Calculated properties

r2SCAN+U predicts that Cs<sub>9</sub>K<sub>3</sub>Mn<sub>2</sub>W<sub>4</sub>O<sub>24</sub> [P-1] has a density of 4.69 g/cm3 and an energy relative to the most stable decomposition products of 4 meV/atom.
In the lab, Li2TeO4 (tetragonal, distorted inverse spinel, P4122) shows a density of 4.48 g/cm³ (measured density). r2SCAN+rVV10 gives Li<sub>2</sub>TeO<sub>4</sub> [C2/c] a density of 4.59 g/cm3, an energy relative to the most stable decomposition products of 56 meV/atom and an atomization energy per atom of 4.12 eV per atom.
r2SCAN+rVV10 gives Cs<sub>4</sub>Nb<sub>20</sub>S<sub>41</sub> [P3m1] (remark: the magnetic order is undecided) a maximum local magnetic moment of 0.42 μB, a saturation magnetization of 0.01 T, an abs(P(E<sub>F</sub>)) of 0.00 % and an E(lowest non-FM order) − E(FM) of -12 meV per magnetic atom.
r2SCAN predicts that Cu<sub>2</sub>HgSiSeS<sub>3</sub> [Cm] has a minimum anti-site pair energy of 0.37 eV.
SCAN gives InAl<sub>3</sub>O<sub>6</sub> [R3] a formation energy from the elements of -2.9 eV per atom.
r2SCAN predicts that a (1 2 0)-oriented surface of Mg<sub>12</sub>TeS<sub>11</sub> [Pmmm] has an E<sub>surf</sub> of 0.5 J m-2.
HSE06 gives Lu<sub>2</sub>Se<sub>3</sub> [Ia-3] a calculated direct band gap of 2.75 eV and a calculated electronic band gap E<sub>g</sub> with SOC included of 2.62 eV.
r2SCAN gives a (1 1 0)-oriented surface of NaGaGeO<sub>4</sub> [Pna2<sub>1</sub>] (remark: may be polar) an E<sub>surf</sub> of 1.1 J m-2.
PBEsol gives TiCd<sub>2</sub> [P-3m1] a K<sub>0</sub> of 85 GPa.
r2SCAN predicts that Hg2ZnS3 [Cmc21] has a total magnetic moment per atom of 0.0 μ_B/atom.
Experimentally, Fe2Mo3O12 (P21/c) has an ordered moment of 4.34 μB (for Fe, neutron diffraction). r2SCAN+U predicts that Fe<sub>2</sub>Mo<sub>3</sub>O<sub>12</sub> [R-3c] has a maximum local magnetic moment of 4.03 μB, a saturation magnetization of 0.00 T and an E(lowest non-FM order) − E(FM) of -6 meV per magnetic atom.
DD-RSH-CAM with spin-orbit coupling gives Ba<sub>3</sub>MgSi<sub>2</sub>O<sub>8</sub> [P-3m1] a calculated difference between the lowest direct and fundamental band gaps (E<sub>dir</sub> − E<sub>g</sub>) in DD-RSH-CAM of 0.18 eV.
r2SCAN gives La<sub>2</sub>NdCuAl<sub>2</sub>O<sub>9</sub> [P-3c1] (remark: 4f moments left out) a total magnetic moment per atom of 0.0 μ_B/atom.
r2SCAN predicts that TmIrGa [Pnma] has a shear modulus μ of 38 GPa and a Young's modulus (Y) of 104 GPa.
HSE06 predicts that BeWO<sub>4</sub> [F-43m] has a calculated electronic band gap of 6.3 eV.
r2SCAN gives In<sub>3</sub>Ir(BO<sub>3</sub>)<sub>4</sub> [P-1] a K<sub>0</sub> of 188 GPa.
r2SCAN+rVV10 gives Ba<sub>2</sub>Sr<sub>2</sub>ZrW<sub>3</sub>O<sub>6</sub>N<sub>6</sub> [C2] a formation energy from the elements of -2.2 eV per atom.
r2SCAN+rVV10 predicts that NaGdAg<sub>8</sub>Cd<sub>2</sub>Sn<sub>4</sub>Se<sub>8</sub>S<sub>8</sub> [C2] has a density of 5.37 g/cm3, an energy relative to the most stable decomposition products of 65 meV/atom and an atomization energy per atom of 3.43 eV per atom.
HSE06 predicts that RaLa2O4 [Pnma] has a calculated direct band gap of 4.77 eV.
r2SCAN predicts that ScHfO<sub>3</sub>(OH) [P2<sub>1</sub>/c] has a density of 6.78 g/cm3, an energy relative to the most stable decomposition products of 36 meV/atom and an atomization energy per atom of 6.64 eV per atom.
r2SCAN predicts that CaCoGe [P4/nmm] (no spin) has a volume per atom of 19 Å^3/atom.
r2SCAN predicts that Sc<sub>5</sub>GaS<sub>4</sub> [I4/m] has a total magnetic moment per atom of 0.0 μ_B/atom.
r2SCAN predicts that Ca<sub>3</sub>Co<sub>2</sub>PdN<sub>2</sub> [P-4m2] has a K<sub>0</sub> of 93 GPa.
r2SCAN, with faces that a learned potential relaxed and DFT didn't gives KW<sub>2</sub>N<sub>3</sub> [P-6m2] a 5 nm particle formation energy from slabs optimized with a machine learning potential rather than DFT of -0.409 eV per atom.